First-principles data

[rev-vdW-DF2] SiH3SiHSiH3 adsorbed on the silicon-terminated (112) face of tetragonal WSi2 already covered with 14.5 fluorine atoms per square nanometer, slab area 1.24 × 10⁻¹⁴ cm² per cell (remark: the surface itself rearranges; the layer rearranges into a higher form than its reference, and a lower one may exist; the layer has a lower arrangement that the search missed; may include a further rebuilding of the surface): nearest-neighbor distance from adsorbate Si to surface Si = 2.41 Å, longest Si–H bond in the adsorbed species = 1.50 Å, Si–Si bond length in the adsorbate = 2.36 Å